DFT results

| Formula | Case | Theory | Remark | Result |
|---|---|---|---|---|
| TiO$_{2}$ anatase | (100) epilayer, biaxial strain +0.5%, SG Imma | GGA-PBEsol | not checked against measurements | lowest optical phonon frequency at q = 0 (24-atom cell, no non-analytic correction) 66 1/cm; maximum optical phonon frequency at Γ (24-atom cell, LO–TO splitting neglected) 802 1/cm |
| Ruddlesden-Popper phase Sr$_{5}$Ti$_{4}$O$_{13}$ | (001) film clamped to the lattice of SrMoO3, space group Cmc21 | GGA-PBEsol | not checked against measurements | lowest optical phonon frequency at q = 0 (44-atom cell, no non-analytic correction) 44 1/cm; maximum optical phonon frequency at Γ (44-atom cell, LO–TO splitting neglected) 805 1/cm |
| Dy-doped, O-deficient anatase TiO$_{2}$ (2 Dy_Ti + 1 V_O in 16 f.u.) | most stable configuration found, fully relaxed cell, P1 symmetry | GGA-PBEsol | not checked against measurements; the anatase cell is probably only metastable | lowest optical phonon frequency at q = 0 (47-atom cell, no non-analytic correction) 52 1/cm; maximum optical phonon frequency at Γ (47-atom cell, LO–TO splitting neglected) 861 1/cm |
| perovskite SrHfO$_{3}$ supercell of 8 formula units with 1 Hf vacancy and 2 O vacancies | most stable configuration found, fully relaxed cell, P1 symmetry | GGA-PBEsol | not checked against measurements | lowest optical phonon frequency at q = 0 (37-atom cell, no non-analytic correction) 43 1/cm; maximum optical phonon frequency at Γ (37-atom cell, LO–TO splitting neglected) 812 1/cm |
| (Sr, F) co-doped anatase TiO$_{2}$ (1 Sr_Ti + 2 F_O in 16 f.u.) | lowest-energy configuration in the search, zero-stress geometry, symmetry P$\bar{4}$m2 | GGA-PBEsol | not checked against measurements | lowest optical phonon frequency at q = 0 (48-atom cell, no non-analytic correction) 62 1/cm; maximum optical phonon frequency at Γ (48-atom cell, LO–TO splitting neglected) 832 1/cm |
| anatase-phase TiO$_{2}$ with 1 Zn substituted for Ti and 2 H inserted interstitially in a cell of 8 formula units | most stable configuration found, fully relaxed cell, P1 symmetry | GGA-PBEsol | not checked against measurements | lowest optical phonon frequency at q = 0 (26-atom cell, no non-analytic correction) 77 1/cm; maximum optical phonon frequency at Γ (26-atom cell, LO–TO splitting neglected) 2910 1/cm |
| (In, F) co-doped anatase TiO$_{2}$ (1 In_Ti + 1 F_O in 8 f.u.) | lowest arrangement found, stress-free, space group Cmm2 | GGA-PBEsol | not checked against measurements | lowest optical phonon frequency at q = 0 (24-atom cell, no non-analytic correction) 58 1/cm; maximum optical phonon frequency at Γ (24-atom cell, LO–TO splitting neglected) 819 1/cm |
| (Bi, F) co-doped anatase TiO$_{2}$ (1 Bi_Ti + 1 F_O in 8 f.u.) | most stable configuration found, fully relaxed cell, P1 symmetry | GGA-PBEsol | not checked against measurements; functionals give different space groups | lowest optical phonon frequency at q = 0 (24-atom cell, no non-analytic correction) 54 1/cm; maximum optical phonon frequency at Γ (24-atom cell, LO–TO splitting neglected) 807 1/cm |
| Ti-site-substituted SrTiO$_{3}$ in the perovskite structure (1 Zr per 4 f.u.) | commensurately strained (001) thin film on SrRuO$_{3}$, film space group P1 | GGA-PBEsol | not checked against measurements; functionals give different space groups; for one orientation of the dopants | lowest optical phonon frequency at q = 0 (20-atom cell, no non-analytic correction) 32 1/cm; maximum optical phonon frequency at Γ (20-atom cell, LO–TO splitting neglected) 820 1/cm |
| perovskite SrTiO$_{3}$ with 2 substitutional Nd_Sr and 1 V_Sr in 4 formula units | space group Cm, lowest-energy configuration sampled, fully relaxed at zero pressure | GGA-PBEsol | not checked against measurements | lowest optical phonon frequency at q = 0 (19-atom cell, no non-analytic correction) 49 1/cm; maximum optical phonon frequency at Γ (19-atom cell, LO–TO splitting neglected) 825 1/cm |
| Ruddlesden-Popper phase Ca$_{3}$Hf$_{2}$O$_{7}$ | (001) film at -2% biaxial strain, space group Cmc21 | GGA-PBEsol | not checked against measurements | lowest optical phonon frequency at q = 0 (24-atom cell, no non-analytic correction) 76 1/cm; maximum optical phonon frequency at Γ (24-atom cell, LO–TO splitting neglected) 811 1/cm |
| Ti-site-substituted SrTiO$_{3}$ in the perovskite structure (1 Hf per 4 f.u.) | epitaxial (001) film, +3% in-plane biaxial strain, P2 symmetry | GGA-PBEsol | not checked against measurements; for one orientation of the dopants; its symmetry isn't settled | lowest optical phonon frequency at q = 0 (20-atom cell, no non-analytic correction) 14 1/cm; maximum optical phonon frequency at Γ (20-atom cell, LO–TO splitting neglected) 816 1/cm |